Computed values

Crystal  Symmetry  Case  Method  Remark  avg. transverse strain εT [%]
CuMo8  I4/mmm  uniaxial strain ε = +1% along [110]  DFT (r2SCAN)  -  -0.347
Ti12Cu3Ni  I4/mmm  +2% uniaxial strain along [110]  DFT (r2SCAN)  -  -0.709
BaCu2O2  I4_1/amd  uniaxial strain ε = +1% along [001]  hybrid DFT (HSE06)  -  -0.410
AlAu3O6  C2/m  uniaxial strain ε = +0.5% along [010]  hybrid DFT (HSE06)  -  -0.208
InAl5As3P3  P3m1  uniaxial strain ε = -0.75% along [11-20]  hybrid DFT (HSE06)  -  0.186
Zr4Ru2NiGa  R-3m  uniaxial strain ε = -0.8% along [0001]  DFT (r2SCAN)  -  0.293
CsBrF6  R-3m  +3% uniaxial strain along [0001]  hybrid DFT (HSE06)  -  -0.831
TiSi3NbC5  P3m1  +0.5% uniaxial strain along [0001]  DFT (r2SCAN)  -  -0.111
VCu8  I4/mmm  uniaxial strain ε = +3% along [001]  DFT-PBEsol  not the ground state  -1.206
hcp iron  P6_3/mmc  uniaxial strain ε = +2% along [1-100]  DFT (r2SCAN)  -  -0.433
GeBi2Te4  R-3m  uniaxial strain ε = -2.4% along [11-20]  r2SCAN+rVV10  -  0.755
URuGa  P-62m  uniaxial strain ε = +1.5% along [0001]  DFT-PBEsol  -  -0.707
Ga2TeSe4  I4/m  uniaxial strain ε = +2% along [001]  hybrid DFT (HSE06)  -  -0.306
1T-platinum diselenide  P-3m1  uniaxial strain ε = +1% along [11-20]  r2SCAN+D3(BJ)  -  -0.609
Ti2VNi3  R-3m  uniaxial strain ε = +1% along [1-100]  DFT (r2SCAN)  -  -0.264
Mn2AgAl3  P4/mmm  uniaxial strain ε = -1.5% along [001]  DFT-PBEsol  -  0.539